r2SCAN + spin-orbit coupling + Boltzmann transport with a constant mean free path gives CuHf2Ge4 [No. 63] (r2SCAN structure, axes c < a < b) (remark: the same calculation in r2SCAN missed its lab check; so anisotropic that a polycrystal's value can lie far from the mean) an apparent carrier density from the size of the mean Hall coefficient at 295 K of 0.735 ×10²² cm⁻³ and a Hall mobility at 295 K per nm of mean free path of 3.57 cm²/(V s).
PBEsol + Landauer transport predicts that H at the Σ7 (0001) twist grain boundary in hcp Ru (interstitial, 0.75 solute atoms per nm²) (remark: the same calculation in r2SCAN missed its lab check on pure metals' clean boundaries; may not be converged) has a specific resistance added to the clean boundary's of 0.003 fΩ m², a specific resistance of 0.628 fΩ m², a mean electron reflection probability of 51.3 % and a Landauer conductance per area of 0.8167 ×10¹⁵ S/m².
PBEsol ΔSCF on r2SCAN geometries gives gold substituting for hafnium in monoclinic HfO2 (charge +1, atom: O with 3 Hf at 2.06 to 2.12 Å, 2.8 Å from the defect) (remark: such values missed their lab check) a core-level O 1s binding-energy shift (relative to the same site in the perfect crystal) of -0.50 eV and a core-level O 1s binding-energy shift (relative to the mean over O's sites in the perfect crystal) of -0.26 eV.
LDA gives rutile-phase TiO2 with 1 substitutional Sn on the Ti sublattice per 8-formula-unit supercell ((110) film clamped to the lattice of SnO2, space group Cm, the ideal rutile cell's axes a ≤ b, single domain at 0 K and fixed strain) (remark: the same calculation in r2SCAN+rVV10 missed its lab check; the cell is polar, so this may be a frozen ferroelectric's response; undoped rutile TiO2 comes out much too soft) a mean static permittivity of 74.8, a static permittivity normal to the film of 79.6, a static permittivity along a of 67.8, a static permittivity along b of 67.8 and a static permittivity along c of 88.8.
r2SCAN predicts that a Zn atom (bonded to 4 O; 2.76 Å from the defect) at an O vacancy holding two H (charge 0; as two H on metals; the missing O was bonded to 1 Ga and 3 Zn; nearest metals Zn at 2.0 Å, Zn at 2.1 Å, Ga at 2.6 Å, Zn at 2.8 Å and Zn at 3.3 Å) in amorphous oxide with a metal composition of In:Ga:Zn = 1:3:6 (remark: not checked against measurements; a learned potential made the glass; with the core hole its sign may differ) has an initial-state Zn 1s binding-energy shift (relative to its element's mean in the defect-free film) of 0.12 eV and an initial-state Zn 1s binding-energy shift (relative to the same atom without the defect) of 0.38 eV.
LAK on r2SCAN geometries gives heavily boron-doped 4H-SiC (P6_3mc) with 0.781% silicon-site substitution (3.8×10²⁰ cm⁻³) (periodic array of neutral dopants, site beside 4 C (hexagonal), at the undoped r2SCAN lattice, site symmetry 3m, no spin-orbit coupling) (remark: not checked against measurements; another form is close in energy, and other methods may prefer it) a shift on doping of the lowest level into which the valence band edge splits of -0.153 eV, a spectral weight of the lowest level into which the valence band edge splits of 16 %, a shift on doping of the second-lowest level into which the valence band edge splits of 0.084 eV and a spectral weight of the second-lowest level into which the valence band edge splits of 83 %.
rev-vdW-DF2 on r2SCAN+rVV10 geometries gives the reaction Si-O + H2 → Si-H + H-O of one molecule with one Si-O bond in organosilicate glass (SiCOH) with two methyl groups to three Si (modelled as Si27C18O45H54) (at one 1.61 Å bond picked as typical, with the attacked Si bonded to 4 O, and the leaving O to 2 Si at an angle of 145° to the bond) (remark: the same calculation in r2SCAN+rVV10 missed its lab check on reaction energies; the glass is a bond-switching model) a reaction energy (from the free gas and the empty glass, negative if favourable) of 1.23 eV.
optB88-vdW//rev-vdW-DF2 predicts that AlH2Cl(ads) → AlH2(ads) + Cl(ads) on the Cu(111) surface (remark: this method puts whole depositions too far uphill) has a reaction energy (each species adsorbed separately) of 0.46 eV.
LAK on r2SCAN geometries gives a Zn atom (bonded to 4 O; 3.69 Å from the defect) at interstitial H (charge -1; as H on metal; nearest metals In at 1.8 Å, In at 2.9 Å, Zn at 3.3 Å, In at 3.4 Å and Zn at 3.5 Å) in amorphous InGaZnO4 of low density (5.24 g/cm³) (remark: such values missed their lab check; a learned potential made the glass; usually not the lowest form at this charge) a quadrupole coupling C_Q of ⁶⁷Zn of 20.5 MHz.
B2GP-PLYP-D3(BJ)//ωB97X-D3(BJ) gives the production of CF3⁻ plus SiF2 by dissociative attachment of a free electron to vapor-phase Si(CF3)F2 (remark: not checked against measurements) a thermochemical threshold energy at 0 K of -0.25 eV.
r2SCAN predicts that an added Ru atom in a-Ta4N5 (relaxed from the largest voids, mean over sites) (remark: this method missed its lab check; a learned potential made the glass; the glass settled further at some sites; single hops understate the barrier to diffusion) has a barrier of the easiest single hop of 1.12 eV and a solution energy at the easiest hop's saddle (against bulk Ru) of 2.05 eV.
PBEsol predicts that the zinc blende phase of Al0.75Sc0.25N with 4.17% of the cations and 4.17% of the N atoms removed to form compensating vacancies (stress-free, one quasi-random Al34Sc12N46 cell) (remark: not checked against measurements) has an energy relative to the wurtzite phase of 108.0 meV per formula unit.
PBEsol gives the band of the O-H stretch of weakly hydrogen-bonded OH bonded to Ga (5 modes per cell) on GaN(0001), with OH on three in four of the top Ga atoms and H2O on the rest (1.0 nm² cell) (remark: the slab has an unscreened polarization field) a harmonic wavenumber (intensity-weighted mean) of 3449 cm-1.
r2SCAN+rVV10 gives the reaction SiMe2(NMe2)2 → SiMe2(NMe2)* + NMe2* (SiMe2(NMe2)2 = bis(dimethylamino)dimethylsilane) on disordered RuO2 layer on Ru(0001), with 3.8 OH per nm² (a model of ruthenium's native oxide) (1.57 nm² cell) (remark: this method missed its lab check on barriers; one patch of a glass that a learned potential made) a transition-state energy (relative to the separated reactants) of -0.39 eV.
scalar-relativistic PBE0 gives an isolated pair of neutral Ti and Sr atoms (lowest electronic state found, head-on collision, by centre-of-mass energy) (remark: not checked against measurements) a distance of closest approach (at 1 eV) of 2.214 Å, a distance of closest approach (at 3 eV) of 1.938 Å, a distance of closest approach (at 10 eV) of 1.629 Å, a distance of closest approach (at 30 eV) of 1.355 Å, a distance of closest approach (at 100 eV) of 1.061 Å and a distance of closest approach (at 300 eV) of 0.813 Å.
r2SCAN+rVV10 predicts that the etch step (*N)2Si(OH)2 + H2O(g) → (*N)Si(OH)3 + *NH (H2O breaking the Si-N back bond, with a neighbouring group of the surface as the proton's relay; once the site has reacted with 1 H2O; the site also has a dative bond to *NH2) on β-Si3N4(0001) (NH2: 6.0 nm⁻², NH: 6.0 nm⁻²) (1.50 nm² cell) (remark: other bonds change too) has a length of the new Si-O bond in the product of 1.66 Å, a length of the new N-H bond in the product (shorter of two) of 1.02 Å and a length of the new N-H bond in the product (longer of two) of 1.02 Å.